We ran r2SCAN on zinc on the mercury site in CdHg₃Se₃Te in R3m (substitution level 1/12) and found that its substitution energy E_sub is -0.97 eV.
When a neutral Ca-on-La antisite in CaLaPt4Sn2 in P-6m2 (32-atom cell) is calculated with r2SCAN, the average outward displacement of the defect's nearest neighbors is -0.009 Å and the largest displacement of a host atom is 0.094 Å.
When selenium on the tellurium site (next to 6 Te) in PbTe₃ in P4/nmm (substitution level 1/24) is calculated with PET-MAD-S 1.6 (machine-learned potential), the substitution energy E_sub is 0.09 eV.
When an Ag₃CuAl₂(110) slab in P4mm (4.3 Å thin film) is calculated with LDA, the work function is 4.59 eV.
We ran PET-OMat-S (machine-learned potential) on a neutral cadmium vacancy defect (site 1 of 2) in ordered Cd₀.₂₅Zn₀.₇₅O in Pm (32-atom simulation cell, with respect to the elemental phases) and found that its energy of formation is 4.38 eV.
We ran r2SCAN+D3(BJ) on the (001) surface of Hf5Bi4 in I4/m (7.6 Å film) and found that its density of states within about 0.2 eV of the Fermi energy is 0.754 states/eV per atom.
When a L21 ScPt₂In(110) slab (6.9 Å thin film) is calculated with PBEsol, the work function is 4.32 eV.
When neutral sulfur on the platinum site (site 2 of 3) in VPt₃SSe₇ in Pm (24-atom supercell) is calculated with r2SCAN, the density of states within about 0.4 eV of the Fermi energy is 0.251 states/eV per atom, the DOS spin polarization near EF is 44.66 %, the total spin magnetic moment of the cell is 2.782 Bohr magnetons and the max. atomic spin moment ms is 1.556 Bohr magnetons.